Calculations on Zr4B2SbS (P-6m2) with WC yield an electronic density of states near the Fermi level (within about 0.2 eV) of 0.387 states/eV per atom.
Calculations on Sr2ZrNbO6 (C2/m) with DFT-PBEsol yield an electronic density of states near the Fermi level (within about 0.2 eV) of 0.237 states/eV per atom, a G_Hill of 64.37 GPa, a Young's modulus (Voigt–Reuss–Hill average) of 171.1 GPa, a Poisson's ratio (Voigt–Reuss–Hill average) of 0.329, a polycrystalline longitudinal sound velocity of 6.670 km/s and a transverse wave speed cT in a polycrystalline solid of 3.366 km/s.
Calculations on ScAu4Sn (F-43m) (at the lattice parameters of ScCu4Sn) with LDA (VWN) yield an electronic density of states near the Fermi level (within about 0.2 eV) of 0.577 states/eV per atom.
With OFR2, we obtain for LaPtGe2Si (I4mm) an electronic density of states near the Fermi level (within about 0.2 eV) of 0.268 states/eV per atom.
With BLYP, we obtain for TiRu2MoN4 (P3m1) an electronic density of states near the Fermi level (within about 0.2 eV) of 0.714 states/eV per atom.
With DFT (LDA), we obtain for Co5Fe3 (Cmmm) an electronic density of states near the Fermi level (within about 0.2 eV) of 0.991 states/eV per atom, a spin polarization ratio near the Fermi energy of -61.32 %, a G_Hill of 79.21 GPa, a Young's modulus (Voigt–Reuss–Hill average) of 215.3 GPa, a maximum spin magnetic moment on a single atom of 2.571 Bohr magnetons and a magnetocrystalline anisotropy energy E_MCA (positive favors an easy axis) of 0.004 meV per atom.
With DFT-PBEsol, we obtain for Zr2Ni4GaSb (P-3m1) (ε_[1-100] = +1%, uniaxial) an electronic density of states near the Fermi level (within about 0.2 eV) of 0.553 states/eV per atom, an elastic strain energy of 0.897 meV per atom and a σ (uniaxial, tension positive) of 1.902 GPa.
With LAK, we obtain for MgMoIr2 (P4/mmm) an electronic density of states near the Fermi level (within about 0.2 eV) of 0.515 states/eV per atom and a mean Fermi velocity ⟨vF⟩ of 6.378 10⁵ m/s.
Calculations on rock-salt CdO (-0.8% (001) biaxial strain) with DFT-r2SCAN yield an electronic density of states near the Fermi level (within about 0.2 eV) of 0.040 states/eV per atom, an elastic strain energy of 1.259 meV per atom and a mean biaxial stress (tension positive) of -1.917 GPa.
When CoAl (Pm-3m) is measured, the Young's modulus is 294 GPa (B2). Calculations on beta-CoAl with DFT-HSE06 yield an electronic density of states near the Fermi level (within about 0.2 eV) of 0.200 states/eV per atom, a mean Fermi velocity ⟨vF⟩ of 3.567 10⁵ m/s, a G_Hill of 151.6 GPa, a Young's modulus (Voigt–Reuss–Hill average) of 364.7 GPa, an elastic stiffness constant C11 of 381.6 GPa and an elastic stiffness constant C12 of 116.4 GPa.
With AM05, we obtain for Ni2CoTaO6 (R3) an electronic density of states near the Fermi level (within about 0.2 eV) of 0.719 states/eV per atom, a spin polarization ratio near the Fermi energy of -79.66 % and a maximum spin magnetic moment on a single atom of 2.664 Bohr magnetons.
Calculations on δ′-Ti2N (I41/amd) (+2.4% uniaxial strain along [001]) with OFR2 yield an electronic density of states near the Fermi level (within about 0.2 eV) of 0.408 states/eV per atom, an elastic strain energy of 5.676 meV per atom and a σ (uniaxial, tension positive) of 6.459 GPa.